crystal  system  method  remark  result
amorphous SiO2 with 4.1 OH per nm²  reaction O-H* + SiMe3(NEt2) → O-SiMe2(NEt2)* + CH4 (first ligand exchange), 1.45 nm² cell  RPBE//r²SCAN+rVV10  r2SCAN+rVV10 missed its lab check on barriers; one patch of a glass that a learned potential made  forward reaction barrier from the adsorbed state 1.61 eV; E_TS relative to separated reactants 1.70 eV; reverse reaction barrier relative to the adsorbed product state 2.71 eV; ΔE‡_overall, largest rise from any state to a subsequent one, desorption step included 1.70 eV
B substituting for Si at the (114)[1-10] symmetric tilt grain boundary in C11b WSi2  one solute atom per 0.82 nm²  DFT (r2SCAN)  not checked against measurements  ΔW_sep per solute atom (Rice-Wang), as-cleaved solute site, negative for embrittlement 0.43 eV; segregation-induced change in ideal work of fracture per unit area, solute staying at its as-cleaved site 0.08 J/m2; surface segregation energy from a substitutional site in bulk WSi2, solute left at its as-cleaved site (negative if bound) -0.82 eV
elementary step CH3OH* → CH3O* + H* on F-covered Mo(110) with 10.7 preadsorbed F atoms per nm²  supercell area of 1.12 nm²  r²SCAN+rVV10//rev-vdW-DF2  the same calculation in rev-vdW-DF2 missed its lab check on clean surfaces' barriers; the layer rearranges into a lower form than its reference; the layer has a lower arrangement that the search missed; the barrier may be too high, as the path starts above the reactants' lowest state; counts from the reactant's rearranged layer; the top may be too high, as its layer is in a higher form than the reactant's  barrier height from the adsorbed reactant to the transition state 0.68 eV
an O vacancy in amorphous In-Zn oxide (In:Zn = 1:3)  153-atom sample no. 2, Fermi level at the conduction band minimum, against ½O2  HISS  a learned potential made the glass; not checked against measurements  E_f at the most stable site (q = +2) 2.47 eV; E_f at the most stable site (q = 0) 3.07 eV
gas-phase reaction AlH2(CH3) → AlH(CH2) + H2  -  r²SCAN+rVV10//PBE0-D3(BJ)  not checked against measurements  enthalpy change for the reaction at 298 K 272.2 kJ/mol
bare ruthenium(0001)  reaction RuO4 → RuO4* (between the inhibitors) at a full inhibitor layer of CF3COOH (bound by CF3COOH → C2O2F3* + ½ H2; 6.3 per nm²), less one molecule per cell,, surface cell area 1.57 nm²  r²SCAN+rVV10  not checked against measurements; the inhibitors move aside, over an unknown barrier; the top may be a constrained point on the way into the layer  E_TS relative to the separated reactants 0.35 eV; transition-state energy relative to the adsorbed state 0.66 eV
a-In–Ga–Zn–O with cation ratio In:Ga:Zn = 1:2:1  O atom (bonded to 1 In and 2 Ga; to 1 In and 3 Ga without the defect; 3.98 Å from the defect) at an O vacancy holding one H (charge +1; as H on metal; the missing O was bonded to 1 In and 2 Ga; nearest metals Ga at 1.8 Å, In at 1.9 Å, Ga at 2.2 Å, Ga at 3.6 Å and Ga at 3.7 Å)  HSE06 on r²SCAN geometries  such values missed their lab check; a learned potential made the glass; includes a lasting rearrangement of the glass  ¹⁷O quadrupole coupling C_Q (eQV_zz/h) 5.24 MHz
cyclo[CH2CH2CHCHCH]* → CpH* + H* on Ir(111)  -  rev-vdW-DF2  this method missed its lab check  barrier height from the adsorbed reactant to the transition state 0.34 eV
HN(CH3)2 adsorbed on the Cu(111) surface  -  optB88-vdW//rev-vdW-DF2  the same calculation in rev-vdW-DF2 missed its lab check on binding energies  harmonic Gibbs free energy of adsorption at 10 Pa and 200 °C 0.34 eV; harmonic Gibbs free energy of adsorption at 10 Pa and 300 °C 0.58 eV; harmonic Gibbs free energy of adsorption at 10 Pa and 400 °C 0.83 eV
a-InGaZnO4 (6.9 OH/nm²)  O atom (bonded to C, and to Ga of the surface) of intact adsorbed acetic acid, coverage 0.86 × 10¹⁴ cm⁻²  HSE06 ΔSCF on r²SCAN+rVV10 geometries  its lab check passed, but had no case like this; one small patch, and a learned potential made the glass; the surface is metastable, as it has a lower form  O 1s BE (vs. E_vac of the adsorbate-free surface, one-point calibration to experiment) 537.25 eV; O 1s relative binding energy (substrate line set to zero) 2.71 eV
(111) surface of TiN with a full NH overlayer where the next nitrogen layer would lie  Cl atom (in Cl3Ti; bonded to Ti; accepting an H bond from N; Cl-Ti 2.31 Å; one of 2 alike) of the adsorbed product of the step N-H* + TiCl4 → N-TiCl3* + HCl, coverage 1.08 × 10¹⁴ cm⁻²  PBEsol ΔSCF on r²SCAN+rVV10 geometries  its lab check passed, but had no case like this; an idealized termination; the product may have lower forms  BE(Cl 2p3/2) relative to the Fermi edge with single-line experimental calibration 197.94 eV
the gas-phase dissociation BBr3(OMe2) → BBr3 + Me2O  -  B2GP-PLYP-D3(BJ)//ωB97X-D3(BJ)  not checked against measurements  bond dissociation energy D_0 0.57 eV
cobalt disilicide(132) surface  unreconstructed fluorite lattice, miscut from (111), terraces capped by a whole Si-Co-Si triple layer, energetically preferred edge in PBEsol with chemical potentials halfway between their limits, 5-coordinate Si as the most undercoordinated atom, 1 additional Si atom per repeat compared with the bulk and terraces  DFT (PBEsol)  not checked against measurements  γ_surf (chemical potentials midway between the pure elements' limits) 2.03 J/m2
wurtzite AlN with Zn on 12.5% of the cation sites and Hf on 12.5% of the cation sites  stress-free, one quasi-random Al36Zn6Hf6N48 cell  r²SCAN+rVV10  not checked against measurements  a-axis lattice parameter 3.192 Å; c-axis lattice parameter 5.017 Å
the reaction CH2CHCO* → CHCHCO* + H* on Rh(111)  -  RPBE//rev-vdW-DF2  -  barrier height from the adsorbed reactant to the transition state 0.66 eV
gas-phase reaction [GaEt]2 → 2 GaEt  -  a collision-limit estimate on PBE0-D3(BJ)  not checked against measurements; at the collision or kT/h limit  log₁₀ of the upper-bound high-pressure-limit rate coefficient in s⁻¹ at 400 °C 13.1